First-principles data

PBEsol predicts that L10 CoPt (P4/mmm, no. 123) (+2% uniaxial strain along [001]) has a lowest zone-center optical phonon frequency (negative if imaginary) of 154.8 cm^-1.

HSE06 predicts that PbSnSSe (R-3m, no. 166) (-3% biaxial strain in the (0001) plane, other dimensions held) has a theoretical E_gap of 0.0 eV.

r2SCAN predicts that CaGe4O9 (C2, no. 5) (remark: without LO-TO splitting) has a highest phonon wavenumber at q = 0 (without LO–TO splitting) of 904 cm^-1.

r2SCAN predicts that Ag2Te (P2_12_12_1, no. 19) has a theoretical density of 8.164 g/cc, a mean nearest-neighbour distance of 2.806 Å, a unit-cell parameter a of 4.536 Å, a cell parameter along the b axis of 7.557 Å, a c-axis lattice parameter of 8.149 Å and an average of the 6 shortest interatomic distances from the Te site of 2.869 Å. When Ag2Te (hessite, P21/c) is measured, the density is 8.405 g/cm³ (X-ray density).

PBEsol gives TaMoCN (Pmm2, no. 25) (remark: doubtful) an EPC constant λ of 0.090 and an average distance an electron travels between collisions at 300 K of 34.35 nm.

r2SCAN gives SnSi2 (I4_1/amd, no. 141) (+0.8% biaxial strain in the (110) plane) a unit-cell parameter a of 4.103 Å, a c-axis lattice parameter of 17.69 Å, a theoretical density of 3.900 g/cc, a mean nearest-neighbour distance of 2.473 Å, a minimum distance from Si to its nearest neighbors of 2.418 Å and a maximum first-shell Si–neighbour separation r_max of 2.585 Å.

mBEEF predicts that La2BiO2 (I4/mmm) (+3.38% shear strain between [001] and [100]) has a near-Fermi-level density of states (DOS, window half-width ≈ 0.2 eV) of 0.153 states/eV per atom.

LDA (VWN) gives 2H-MoTe2 (P6_3/mmc, no. 194) a theoretical E_gap of 0.7 eV. In the lab, it shows a band gap of 1.0 eV (2H).

r2SCANh predicts that BP (P4_2/mnm, no. 136) has a theoretical E_gap of 1.0 eV. Experimentally, BP (zinc blende, F-43m) has a band gap of 2.0 eV.

BEEF-vdW gives CaLa2Ga3 (P4/mmm) a C33 of 54.45 GPa, a C44 of 33.23 GPa, a Poisson's ratio (Voigt–Reuss–Hill average) of 0.279, a longitudinal sound speed in the polycrystalline material of 3.681 km s⁻¹, a transverse wave speed cT in a polycrystalline solid of 2.039 km s⁻¹ and a Debye temperature ΘD from the average sound velocity of 226.5 K.

HSE06 gives Li2TlAlSe4 (I-4) a theoretical E_gap of 2.4 eV.

PBEsol+SOC predicts that V2Cu3 (I4/mmm, no. 139) (on the lattice of V2Co3) has a near-Fermi-level density of states (DOS, window half-width ≈ 0.2 eV) of 0.921 states/eV per atom.

HISS gives MgLu3O (Pm-3m) a transverse wave speed cT in a polycrystalline solid of 2.479 km s⁻¹ and a Debye temperature ΘD from the average sound velocity of 295.6 K.

PBEsol+D3(BJ) gives CuAg (I4_1/amd, no. 141) a mean atomic volume of 13 A^3/atom.

CAM-B3LYP+SOC gives In2Ga2AlSb5 (R3m, no. 160) a mean atomic volume of 31 A^3/atom.

LDA predicts that Pb4CdSTe4 (R-3m, no. 166) (+1% uniaxial strain along [1-100]) has a mean atomic volume of 29 A^3/atom.

PBEsol predicts that InGa2AlP4 (P3m1, no. 156) (on the lattice of InGa2AlAs4) (remark: without LO-TO splitting) has a highest phonon wavenumber at q = 0 (without LO–TO splitting) of 385 cm^-1.

PET-OMat-S (machine-learned potential) gives Ni3Ag2AuIn6 (R-3, no. 148) a bulk modulus K of 66 GPa.

r2SCAN predicts that Cr2Ni5Pt (I4/mmm, no. 139) has a heat of formation of -0.1 eV/atom.

r2SCAN gives CuIn3Sb2Te2 (P-4m2) (-1% uniaxial strain along [100]) (remark: doubtful: the gap is so narrow that the bands may be crossed or inverted) a theoretical E_gap of 0.1 eV.

G0W0+BSE gives Ba3SrNb2O9 (P-3m1, no. 164) a lowest direct exciton binding energy of 0.733 eV, a lowest bright exciton energy of 4.521 eV and an index of refraction n at a wavelength of 589 nm accounting for electron-hole attraction of 2.133.

PET-OMAD-S (machine-learned potential) predicts that Ag2B2TeS2Se (C2) has a mean atomic volume of 18 A^3/atom.

PBEsol predicts that SeO2 (P2_12_12_1, no. 19) (remark: without LO-TO splitting) has a highest phonon wavenumber at q = 0 (without LO–TO splitting) of 912 cm^-1.

HSE06 gives SrPb5Te6 (C2/m, no. 12) a unit-cell parameter a of 8.029 Å, a cell parameter along the b axis of 13.90 Å, a c-axis lattice parameter of 8.026 Å, a theoretical density of 7.427 g/cc, a mean nearest-neighbour distance of 3.254 Å and a conventional unit cell angle β of 109.5 deg.